Computed values

Al2CS (Pna21) by r2SCAN+rVV10 -> E_form -0.73 eV per atom
HfTa7V7WO40 (Cm) by r2SCANh -> E_form -2.83 eV per atom
ordered Cs0.25Na0.75InTe2 (Pccm) by r2SCAN+rVV10 -> E_form -0.77 eV per atom
Al2Au2Cu (P-3m1) by LDA -> E_form -0.28 eV per atom
Si3O3(PO4)2 (P-3c1) by r2SCAN+rVV10 -> E_form -2.72 eV per atom
InNNb2 (P63/mmc) by r2SCAN -> E_form -0.67 eV per atom
Zn4GeSiO8 (F-43m) by r2SCAN -> E_form -1.93 eV per atom
TiBi2 (Fddd) by r2SCAN -> E_form -0.16 eV per atom